Computed values

compound & space group & functional & remark & magnetic moment [μ_B/atom] \\
\hline
ClGaS & #29 & r²SCAN+rVV10 & - & 0.00 \\
Ba2O6PuTa & #225 & r2SCAN & the magnetic order is undecided & 0.50 \\